Relaxed structures from a DFT study of these cases:
- N on Si's site with added H near the interface of Si3N4 on Si(001)
- N on Si's site near the interface of Si3N4 on Si(001)

They can include metastable forms and reference structures, such as a clean host or a free molecule. Learned potentials proposed many of the starting structures, and made any amorphous part.

A periodic cell (H18N73Si162, charge +1), relaxed in r2SCAN:
253
Lattice="11.5491 0 0 0 11.5491 0 0.5542 0.4135 28.1478" pbc="T T T"
N 6.857 3.54 0.023
Si 6.552 8.963 0.039
N 11.399 5.044 0.105
N 6.544 10.65 0.117
H 0.1 6.012 0.274
N 4.033 3.945 0.46
N 4.152 0.244 0.574
Si 9.712 0.464 0.793
Si 9.916 4.575 0.98
Si 9.712 8.477 0.963
Si 2.48 3.465 1.146
Si 5.637 3.806 1.207
Si 2.548 11.526 1.239
Si 2.825 7.725 1.332
Si 5.642 11.426 1.408
Si 5.218 7.838 1.547
Si 9.977 2.375 2.211
Si 2.139 5.664 2.351
Si 9.777 6.402 2.379
Si 5.897 5.811 2.504
Si 9.646 10.209 2.483
Si 6.002 1.924 2.571
Si 2.185 9.636 2.584
Si 2.281 1.81 2.711
Si 5.73 9.684 2.925
Si 8.051 2.157 3.715
Si 0.199 6.054 3.699
Si 0.214 2.146 3.785
Si 7.888 6.046 3.768
Si 0.119 9.877 3.766
Si 3.989 5.766 3.893
Si 7.841 9.844 3.946
Si 4.168 1.925 4.059
Si 3.867 9.721 4.232
Si 0.209 4.105 5.107
Si 7.957 4.072 5.107
Si 0.202 7.919 5.143
Si 0.194 0.217 5.19
Si 7.922 0.264 5.218
Si 7.883 7.882 5.233
Si 4.083 3.923 5.308
Si 3.995 7.683 5.336
Si 4.04 0.112 5.498
Si 9.855 4.046 6.506
Si 9.841 7.85 6.543
Si 9.839 0.169 6.592
Si 2.096 4.019 6.56
Si 6.066 4.018 6.565
Si 2.059 7.827 6.617
Si 5.99 7.815 6.618
Si 2.046 0.189 6.686
Si 6.054 0.171 6.686
Si 9.85 2.139 7.904
Si 9.849 5.937 7.92
Si 9.849 9.755 7.94
Si 2.083 2.141 7.981
Si 6.031 2.133 7.98
Si 2.101 5.912 7.968
Si 6.053 5.905 7.987
Si 2.117 9.75 7.969
Si 6.033 9.739 7.979
Si 4.061 2.141 9.281
Si 7.965 2.127 9.321
Si 11.725 2.137 9.332
Si 0.187 5.904 9.32
Si 4.077 5.933 9.276
Si 0.212 9.726 9.335
Si 4.077 9.751 9.293
Si 7.988 5.891 9.368
Si 7.95 9.718 9.351
Si 0.221 0.16 10.598
Si 4.094 0.165 10.567
Si 7.966 0.168 10.609
Si 11.753 4.04 10.732
Si 4.098 4.054 10.668
Si 4.08 7.824 10.687
Si 11.75 7.793 10.72
Si 8.015 3.988 10.789
Si 7.922 7.797 10.755
Si 2.171 0.216 11.897
Si 6.021 0.199 11.907
Si 2.171 4.119 12.015
Si 9.883 11.651 11.973
Si 6.016 4.058 12.053
Si 9.858 7.712 12.13
Si 2.144 7.768 12.065
Si 5.969 7.792 12.112
Si 9.952 3.902 12.23
Si 2.357 2.166 13.22
Si 2.119 9.834 13.221
Si 6.093 2.089 13.3
Si 6.021 9.85 13.259
Si 9.776 9.753 13.347
Si 10.151 1.846 13.498
Si 9.833 5.84 13.611
Si 2.179 5.91 13.58
Si 5.925 5.878 13.583
Si 11.757 9.485 14.493
Si 4.051 9.979 14.483
Si 8.052 1.942 14.56
Si 4.192 2.271 14.677
Si 7.866 9.728 14.709
Si 0.763 1.78 14.82
Si 11.796 5.826 14.949
Si 7.847 5.803 14.96
Si 4.036 5.911 15.118
Si 3.641 0.348 15.81
N 1.75 0.599 15.877
Si 4.057 8.233 15.947
Si 7.896 11.687 16.002
Si 7.901 3.674 16.092
Si 11.738 3.692 16.072
Si 7.755 7.859 16.159
Si 11.799 7.901 16.224
Si 3.984 3.774 16.57
H 9.704 9.804 17.114
Si 9.826 3.079 17.305
Si 9.718 8.312 17.325
Si 2.247 8.745 17.329
Si 9.882 0.589 17.361
Si 5.843 8.548 17.433
Si 5.846 11.729 17.357
Si 0.991 11.788 17.379
Si 6.154 3.209 17.628
Si 1.708 3.255 17.774
N 5.91 10.16 18.139
N 1.723 10.331 18.102
N 6.201 1.542 18.439
N 1.222 1.617 18.474
N 2.751 7.516 18.491
N 5.626 7.401 18.712
H 6.36 6.703 18.787
N 9.799 3.982 18.866
N 6.63 4.33 18.923
H 11.59 7.263 18.865
H 6.579 10.153 18.92
N 1.31 4.51 18.963
N 3.989 5.137 19.409
Si 4.148 6.873 19.379
Si 1.356 7.399 19.513
Si 9.827 11.165 19.54
Si 9.728 8.726 19.648
N 11.025 9.895 19.63
Si 8.207 4.056 19.66
Si 11.3 4.255 19.781
Si 1.153 10.191 19.803
Si 0.616 1.373 20.142
N 8.607 10.066 20.128
Si 6.365 1.693 20.21
Si 5.34 4.322 20.164
Si 2.448 4.934 20.252
N 10.528 0.851 20.44
N 1.697 8.801 20.493
N 7.786 2.615 20.608
H 9.908 1.626 20.66
N 5.063 2.727 20.686
N 0.441 2.944 20.703
N 1.731 6.39 20.783
N 1.53 11.57 20.814
H 3.959 10.289 20.873
N 9.2 7.757 20.991
N 8.363 5.046 21.07
H 6.013 8.612 21.144
N 4.146 7.204 21.162
N 10.924 5.108 21.273
N 5.941 0.573 21.496
Si 2.578 7.777 21.513
N 5.753 5.121 21.642
H 6.49 5.813 21.579
Si 8.257 9.205 21.624
Si 9.548 6.161 21.682
N 3.054 4.412 21.801
N 6.537 9.211 21.782
N 3.934 10.423 21.886
Si 8.245 3.601 21.996
Si 11.207 3.54 22.079
Si 4.844 1.817 22.151
Si 4.262 5.729 22.202
Si 2.604 11.504 22.234
Si 5.644 10.591 22.306
N 3.129 1.605 22.356
N 9.742 2.819 22.393
H 11.552 8.821 22.511
Si 2.469 3.14 22.831
H 10.988 11.596 22.8
N 11.274 7.992 23.026
N 2.382 8.108 23.097
N 0.788 3.079 23.235
N 8.922 9.548 23.23
N 9.262 6.426 23.415
N 7.942 3.826 23.712
N 8.193 0.962 23.849
N 5.41 2.052 23.805
Si 9.789 8.096 23.825
N 2.065 10.863 23.808
N 10.861 11.535 23.811
Si 9.067 2.438 23.913
N 4.197 5.971 23.907
Si 1.076 7.451 23.912
N 6.015 10.849 24.007
N 1.332 5.809 24.087
H 4.408 7.941 24.245
Si 9.197 11.096 24.172
Si 2.641 9.27 24.311
Si 6.56 0.904 24.442
N 3.06 3.554 24.365
H 0.574 5.302 24.536
Si 8.36 5.343 24.48
Si 2.802 5.226 24.743
N 4.274 8.846 24.687
Si 0.767 11.558 24.777
Si 11.957 2.762 24.854
N 7.018 6.325 24.883
Si 5.472 5.662 25.013
N 10.247 2.533 25.075
Si 4.441 2.816 25.061
N 1.379 8.449 25.309
Si 5.531 9.788 25.29
N 1.268 1.501 25.54
N 10.077 8.411 25.546
N 5.219 4.158 25.782
N 8.787 10.852 25.85
N 11.923 4.1 25.916
N 9.093 4.91 26.008
N 11.868 10.726 26.148
N 6.562 1.031 26.187
N 3.907 1.749 26.31
Si 10.279 3.745 26.253
N 6.965 8.856 26.284
Si 11.645 9.047 26.255
Si 8.803 9.24 26.349
Si 6.747 7.093 26.444
N 2.796 5.35 26.485
N 4.73 10.598 26.528
N 5.17 6.538 26.567
Si 2.291 1.728 26.943
Si 7.989 0.404 27.027
Si 5.023 0.655 26.998
H 4.016 10.062 27.003
Si 4.426 5.076 27.067
Si 1.403 4.588 27.166
H 10.215 3.273 27.634
Si 8.571 5.104 27.68
N 7.768 6.598 27.691
Si 11.992 11.08 27.825
N 9.028 1.332 27.903
N 2.046 3.193 27.945
N 11.6 9.249 28.024
N 2.031 11.89 28
H 7.754 2.987 28.113
H 8.364 7.329 28.073
H 2.989 8.321 28.052
N 8.835 9.015 28.061

A periodic cell (H18N73Si162, net moment 1 μB), relaxed in r2SCAN:
253
Lattice="11.5491 0 0 0 11.5491 0 0.5542 0.4135 28.1478" pbc="T T T"
N 6.867 3.542 0.026
Si 6.566 8.958 0.03
N 11.406 5.043 0.109
N 6.56 10.645 0.12
H 0.102 6.011 0.279
N 4.04 3.948 0.459
N 4.159 0.23 0.572
Si 9.722 0.462 0.788
Si 9.73 8.479 0.946
Si 9.921 4.572 0.981
Si 2.485 3.467 1.144
Si 5.643 3.805 1.208
Si 2.551 11.522 1.234
Si 2.826 7.72 1.333
Si 5.648 11.417 1.409
Si 5.224 7.835 1.543
Si 9.973 2.37 2.217
Si 2.136 5.662 2.358
Si 9.778 6.399 2.382
Si 5.893 5.808 2.513
Si 9.648 10.2 2.481
Si 5.998 1.919 2.574
Si 2.175 9.632 2.58
Si 2.277 1.807 2.705
Si 5.726 9.675 2.929
Si 8.044 2.151 3.725
Si 0.192 6.044 3.711
Si 0.21 2.136 3.79
Si 7.884 6.04 3.778
Si 0.11 9.863 3.775
Si 3.98 5.76 3.902
Si 7.839 9.831 3.951
Si 4.157 1.919 4.06
Si 3.854 9.717 4.228
Si 0.195 4.093 5.121
Si 7.944 4.064 5.124
Si 0.178 0.207 5.198
Si 7.908 0.253 5.226
Si 0.177 7.906 5.163
Si 4.064 3.913 5.317
Si 3.967 7.682 5.34
Si 7.865 7.872 5.253
Si 4.019 0.105 5.498
Si 9.842 4.031 6.528
Si 9.822 0.153 6.604
Si 2.078 4.007 6.578
Si 6.042 4.007 6.578
Si 2.035 7.818 6.635
Si 5.954 7.81 6.626
Si 9.817 7.829 6.575
Si 2.027 0.176 6.694
Si 6.03 0.16 6.687
Si 9.83 2.119 7.925
Si 2.056 2.123 7.997
Si 5.999 2.114 7.991
Si 2.071 5.9 7.987
Si 6.001 5.898 7.994
Si 9.822 5.909 7.961
Si 2.082 9.743 7.988
Si 5.992 9.735 7.989
Si 9.819 9.745 7.965
Si 4.029 2.114 9.303
Si 7.933 2.103 9.33
Si 4.036 5.914 9.309
Si 4.039 9.742 9.315
Si 11.703 2.11 9.36
Si 7.919 5.884 9.373
Si 11.721 5.889 9.362
Si 7.904 9.711 9.36
Si 11.73 9.714 9.364
Si 4.037 11.697 10.608
Si 7.919 11.701 10.634
Si 11.735 11.689 10.645
Si 4.028 4.019 10.698
Si 4.042 7.813 10.707
Si 7.905 3.974 10.779
Si 11.728 4.01 10.764
Si 7.904 7.789 10.759
Si 11.74 7.786 10.758
Si 5.97 11.72 11.939
Si 9.83 11.636 12.006
Si 2.126 11.708 11.971
Si 2.134 4.029 12.098
Si 5.92 3.971 12.1
Si 2.139 7.787 12.116
Si 5.95 7.76 12.106
Si 9.825 7.776 12.143
Si 9.837 3.972 12.159
Si 2.095 9.804 13.335
Si 6.041 9.806 13.265
Si 5.857 2.007 13.41
Si 9.879 1.96 13.394
Si 2.167 2.061 13.363
Si 9.857 9.757 13.422
Si 5.902 5.832 13.56
Si 2.164 5.886 13.583
Si 9.795 5.88 13.573
Si 4.103 9.898 14.521
Si 7.865 1.947 14.582
Si 0.302 1.951 14.734
Si 7.899 9.717 14.708
Si 11.788 9.833 14.799
Si 3.949 2.026 14.906
Si 7.824 5.79 14.936
Si 11.757 5.907 14.915
Si 4.049 5.795 15.097
Si 4.205 8.081 15.892
Si 7.88 11.672 16.006
Si 7.856 3.687 16.105
Si 11.691 3.847 16.063
Si 7.822 7.826 16.147
Si 11.855 7.929 16.18
Si 3.793 11.561 16.188
Si 0.497 11.723 16.311
Si 3.923 3.717 16.619
N 2.159 11.166 16.914
H 9.666 9.781 17.077
Si 9.824 0.676 17.32
Si 9.815 3.145 17.296
Si 9.792 8.298 17.3
Si 2.416 8.524 17.25
Si 5.946 11.627 17.439
Si 5.94 8.455 17.453
Si 6.132 3.174 17.651
Si 1.653 3.332 17.769
N 2.161 10.162 17.972
N 6.057 10.049 18.204
N 1.141 1.824 18.381
N 6.241 1.499 18.474
N 2.816 7.368 18.473
H 6.372 6.525 18.706
N 5.7 7.29 18.709
N 9.793 4.007 18.875
N 6.622 4.308 18.94
H 11.618 7.294 18.868
H 6.785 10.016 18.93
N 1.284 4.638 18.951
N 3.994 5.09 19.447
Si 4.205 6.805 19.379
N 11.184 9.953 19.401
Si 1.405 7.39 19.477
Si 9.963 11.206 19.461
Si 9.877 8.754 19.601
Si 1.332 10.256 19.6
Si 8.211 4.069 19.664
Si 11.315 4.282 19.776
Si 0.701 1.454 19.988
N 8.787 10.096 20.112
Si 6.403 1.688 20.231
Si 5.343 4.295 20.194
Si 2.425 4.961 20.269
N 10.646 0.861 20.406
N 1.796 8.849 20.369
N 7.808 2.632 20.625
N 1.672 11.629 20.64
H 10.011 1.607 20.674
N 5.086 2.704 20.704
N 0.489 2.986 20.702
N 1.747 6.442 20.808
H 4.023 10.276 20.84
N 9.306 7.789 20.961
N 8.373 5.072 21.071
N 4.187 7.203 21.15
H 6.113 8.64 21.076
N 10.939 5.123 21.282
N 5.992 0.579 21.524
Si 2.627 7.834 21.456
H 6.5 5.789 21.593
Si 8.357 9.236 21.576
N 5.76 5.102 21.67
Si 9.579 6.182 21.664
N 6.628 9.247 21.713
N 3.048 4.431 21.815
N 3.983 10.423 21.851
Si 8.277 3.622 21.995
Si 11.235 3.548 22.07
Si 2.637 11.518 22.142
Si 4.87 1.81 22.165
Si 4.267 5.738 22.199
Si 5.696 10.587 22.285
N 3.156 1.609 22.363
N 9.768 2.827 22.391
H 11.571 8.831 22.486
Si 2.484 3.143 22.826
H 10.996 11.651 22.784
N 11.299 8.009 23.014
N 2.4 8.149 23.045
N 0.806 3.084 23.239
N 8.964 9.568 23.215
N 9.274 6.45 23.403
N 7.97 3.841 23.712
N 2.077 10.885 23.742
N 5.432 2.051 23.819
Si 9.815 8.111 23.808
N 10.881 11.568 23.796
N 8.215 0.972 23.855
Si 9.09 2.449 23.907
N 4.206 5.989 23.909
Si 1.113 7.468 23.872
N 6.049 10.84 23.997
N 1.355 5.829 24.081
H 4.409 7.945 24.233
Si 9.225 11.108 24.163
Si 2.66 9.302 24.262
Si 6.582 0.9 24.439
N 3.081 3.56 24.365
H 0.583 5.331 24.514
Si 8.38 5.361 24.47
Si 2.816 5.232 24.738
N 4.287 8.859 24.662
Si 0.797 11.574 24.742
Si 11.972 2.771 24.851
N 7.031 6.331 24.882
Si 5.482 5.671 25.008
N 10.262 2.542 25.079
Si 4.458 2.822 25.063
N 1.41 8.47 25.272
Si 5.546 9.789 25.275
N 1.289 1.511 25.533
N 10.101 8.418 25.534
N 5.234 4.166 25.783
N 8.812 10.856 25.845
N 11.937 4.113 25.913
N 9.108 4.927 26.006
N 11.902 10.735 26.119
N 6.576 1.021 26.187
Si 10.294 3.76 26.247
Si 11.673 9.056 26.224
N 3.925 1.755 26.315
N 6.982 8.858 26.28
Si 8.825 9.242 26.339
Si 6.76 7.096 26.442
N 2.807 5.356 26.485
N 4.743 10.596 26.517
N 5.182 6.546 26.568
Si 2.305 1.734 26.936
Si 8.003 0.401 27.025
Si 5.035 0.651 26.995
H 4.012 10.064 26.97
Si 4.438 5.083 27.065
Si 1.415 4.595 27.164
H 10.225 3.286 27.629
Si 8.579 5.107 27.678
N 7.774 6.6 27.695
Si 12.004 11.087 27.799
N 9.035 1.334 27.905
N 2.055 3.197 27.941
N 11.612 9.26 27.998
N 2.041 11.895 27.991
H 7.764 2.989 28.117
H 8.378 7.328 28.067
H 2.989 8.308 28.052
N 8.851 9.012 28.051

A periodic cell (H18N73Si162, charge +1), relaxed in r2SCAN:
253
Lattice="11.5491 0 0 0 11.5491 0 0.5542 0.4135 28.1478" pbc="T T T"
N 6.859 3.545 0.017
Si 6.554 8.97 0.039
N 11.398 5.053 0.111
N 6.541 10.657 0.114
H 0.093 6.021 0.282
N 4.035 3.947 0.456
N 4.149 0.248 0.572
Si 9.712 0.467 0.798
Si 9.915 4.577 0.983
Si 9.718 8.482 0.959
Si 2.482 3.466 1.145
Si 5.639 3.803 1.202
Si 2.545 11.524 1.235
Si 2.828 7.715 1.33
Si 5.639 11.425 1.407
Si 5.223 7.832 1.544
Si 9.978 2.371 2.216
Si 2.142 5.652 2.349
Si 9.78 6.399 2.384
Si 5.899 5.802 2.502
Si 9.651 10.2 2.491
Si 6.005 1.918 2.566
Si 2.181 9.625 2.58
Si 2.283 1.802 2.705
Si 5.73 9.676 2.924
Si 8.052 2.138 3.718
Si 0.203 6.026 3.7
Si 0.217 2.119 3.786
Si 7.889 6.025 3.769
Si 0.118 9.842 3.78
Si 3.992 5.743 3.889
Si 7.843 9.82 3.95
Si 4.169 1.902 4.053
Si 3.865 9.698 4.228
Si 7.961 4.049 5.112
Si 0.219 4.073 5.107
Si 0.195 0.189 5.195
Si 7.922 0.24 5.22
Si 0.202 7.872 5.158
Si 7.879 7.853 5.239
Si 4.088 3.895 5.302
Si 3.993 7.656 5.329
Si 4.04 0.088 5.493
Si 9.867 4.001 6.503
Si 9.838 0.13 6.597
Si 2.107 3.978 6.561
Si 6.064 3.981 6.566
Si 2.069 7.779 6.627
Si 5.981 7.779 6.619
Si 9.833 7.781 6.554
Si 6.051 0.14 6.685
Si 2.05 0.152 6.689
Si 9.853 2.103 7.912
Si 9.844 5.859 7.948
Si 9.852 9.697 7.924
Si 2.094 2.101 7.987
Si 6.03 2.097 7.985
Si 2.12 5.858 7.979
Si 6.044 5.865 7.989
Si 2.123 9.708 7.968
Si 6.024 9.703 7.974
Si 0.185 2.105 9.334
Si 4.067 2.09 9.299
Si 7.963 2.071 9.327
Si 0.207 5.864 9.326
Si 4.09 5.869 9.308
Si 7.951 9.633 9.319
Si 0.213 9.683 9.322
Si 4.075 9.71 9.304
Si 7.956 5.765 9.384
Si 7.998 11.632 10.558
Si 0.234 11.665 10.58
Si 4.107 11.666 10.591
Si 4.102 3.982 10.716
Si 11.755 4.005 10.741
Si 7.942 7.693 10.706
Si 0.235 7.762 10.721
Si 4.095 7.777 10.696
Si 7.912 3.871 10.875
Si 2.161 0.201 11.905
Si 6.083 11.576 11.866
Si 9.894 11.609 11.943
Si 2.176 4.117 12.037
Si 6.016 7.598 12.068
Si 9.865 7.669 12.081
Si 2.171 7.788 12.097
Si 9.913 3.911 12.194
Si 5.903 3.794 12.255
Si 2.193 2.149 13.219
Si 6.172 9.641 13.157
Si 9.861 9.698 13.301
Si 2.235 9.873 13.279
Si 10.006 1.872 13.408
Si 6.008 1.688 13.497
Si 5.888 5.744 13.625
Si 9.813 5.84 13.595
Si 2.16 5.922 13.591
Si 4.28 9.946 14.421
Si 11.832 9.488 14.476
Si 8.037 1.871 14.582
Si 0.436 1.996 14.716
Si 7.979 9.656 14.686
Si 11.764 5.932 14.946
Si 7.84 5.753 14.957
Si 3.987 5.872 15.143
Si 3.06 1.818 15.348
Si 4.892 0.478 15.352
N 1.499 0.988 15.799
Si 4.104 8.247 15.95
Si 8.253 11.61 16.002
Si 7.869 3.632 16.087
Si 11.676 3.855 16.088
Si 7.801 7.804 16.155
Si 11.827 7.979 16.245
Si 3.804 3.711 16.688
H 9.635 9.793 17.15
Si 0.997 0.395 17.345
Si 9.815 3.129 17.319
Si 9.734 8.306 17.347
Si 2.293 8.842 17.306
Si 6.312 11.728 17.293
Si 10.055 0.639 17.38
Si 5.903 8.551 17.41
Si 6.113 3.187 17.626
Si 1.659 3.374 17.813
N 1.767 10.458 18.034
N 6.028 10.18 18.058
N 6.293 1.538 18.425
N 1.25 1.723 18.492
N 2.794 7.587 18.463
N 5.654 7.467 18.735
H 11.63 7.358 18.845
N 9.764 4.027 18.88
N 6.595 4.337 18.904
H 6.575 10.128 18.926
N 1.247 4.626 18.984
H 6.45 6.894 18.992
N 3.964 5.194 19.413
Si 4.17 6.925 19.376
Si 1.397 7.483 19.486
Si 9.879 11.202 19.541
N 11.074 9.929 19.608
Si 8.171 4.093 19.66
Si 9.768 8.763 19.657
Si 11.262 4.322 19.799
Si 1.201 10.274 19.75
Si 0.638 1.444 20.145
Si 5.305 4.339 20.143
N 8.657 10.111 20.131
Si 6.379 1.711 20.198
Si 2.417 5.016 20.259
N 1.778 8.896 20.443
N 10.559 0.892 20.453
N 5.047 2.73 20.643
N 7.774 2.658 20.621
H 9.927 1.656 20.68
N 0.431 3.011 20.705
N 1.732 6.488 20.78
N 1.558 11.635 20.792
H 3.969 10.342 20.869
N 9.205 7.798 20.993
N 8.34 5.091 21.07
N 4.168 7.248 21.164
H 6.013 8.626 21.168
N 10.907 5.163 21.295
N 5.953 0.604 21.494
Si 2.608 7.86 21.496
N 5.728 5.122 21.632
H 6.495 5.781 21.584
Si 8.271 9.248 21.617
Si 9.53 6.203 21.688
N 3.028 4.463 21.794
N 6.551 9.257 21.762
N 3.942 10.462 21.883
Si 8.239 3.641 21.999
Si 4.846 1.847 22.136
Si 11.2 3.587 22.089
Si 4.255 5.765 22.197
Si 2.609 11.545 22.227
Si 5.652 10.626 22.303
N 3.131 1.647 22.355
N 9.737 2.859 22.391
H 11.547 8.863 22.512
Si 2.465 3.179 22.824
H 10.985 11.637 22.799
N 11.274 8.028 23.021
N 2.381 8.159 23.082
N 0.785 3.109 23.234
N 8.925 9.583 23.229
N 9.253 6.464 23.419
N 7.939 3.86 23.716
N 5.411 2.078 23.797
Si 9.79 8.13 23.823
N 2.067 10.9 23.801
N 10.861 11.568 23.81
N 8.194 0.993 23.852
Si 9.064 2.47 23.911
N 4.195 6.003 23.905
Si 1.081 7.486 23.895
N 6.019 10.876 24.006
N 1.334 5.845 24.086
H 4.405 7.967 24.235
Si 9.198 11.126 24.174
Si 2.644 9.308 24.306
Si 6.56 0.932 24.441
N 3.061 3.585 24.358
H 0.574 5.344 24.539
Si 8.359 5.375 24.484
Si 2.801 5.256 24.743
N 4.277 8.873 24.678
Si 0.766 11.586 24.774
Si 11.958 2.788 24.853
N 7.014 6.35 24.886
Si 5.468 5.687 25.013
N 10.247 2.562 25.071
Si 4.438 2.84 25.054
N 1.384 8.48 25.298
Si 5.534 9.811 25.285
N 1.266 1.527 25.54
N 10.08 8.435 25.543
N 5.217 4.179 25.777
N 8.786 10.872 25.849
N 11.924 4.128 25.915
N 9.095 4.938 26.009
N 11.866 10.749 26.143
N 6.561 1.053 26.188
Si 11.648 9.069 26.247
N 3.906 1.77 26.305
Si 10.281 3.772 26.25
N 6.967 8.873 26.284
Si 8.805 9.259 26.348
Si 6.745 7.111 26.449
N 2.796 5.369 26.487
N 4.728 10.619 26.52
N 5.167 6.556 26.572
Si 2.29 1.744 26.941
Si 7.985 0.418 27.029
Si 5.021 0.674 26.995
H 4.021 10.077 26.999
Si 4.427 5.091 27.067
Si 1.405 4.604 27.169
H 10.212 3.284 27.626
Si 8.569 5.117 27.682
N 7.764 6.611 27.696
Si 11.991 11.093 27.822
N 9.026 1.339 27.912
N 2.044 3.205 27.944
H 2.991 8.306 28.049
N 11.603 9.262 28.016
N 2.03 11.902 27.994
H 7.763 2.995 28.108
H 8.365 7.339 28.073
N 8.84 9.026 28.059
